Simulation summary

1. CaNiZn [Imma]: r2SCAN ΔE_f -0.20 eV per atom
2. La₂Pd₆GeB [R-3m]: r2SCAN reflectance at a wavelength of 450 nm 43 %, reflectance at a wavelength of 550 nm 50 %, reflectance at a wavelength of 633 nm 49 %, reflectance at a wavelength of 650 nm 49 %
3. Tl₃(SeO₄)₂ [R-3m]: r2SCAN+rVV10 absorptive part of the interband relative permittivity at 0.5 eV 0.00, absorptive part of the interband relative permittivity at 0.75 eV 0.00, absorptive part of the interband relative permittivity at 1 eV 0.00, absorptive part of the interband relative permittivity at 1.25 eV 0.00, absorptive part of the interband relative permittivity at 1.5 eV 0.16, absorptive part of the interband relative permittivity at 2 eV 0.35
4. RbLi₂Sb [Pmmn]: r2SCAN+rVV10 shifted to the HSE06 gap computed onset energy in excess of the band gap E_g 0.54 eV, energy at which direct absorption first reaches 10 per micrometre 2.51 eV, absorption coefficient at 589 nm from direct transitions 2.1 per μm, theoretical maximum power conversion efficiency of a 0.5 μm thick solar cell from direct absorption 19.8 %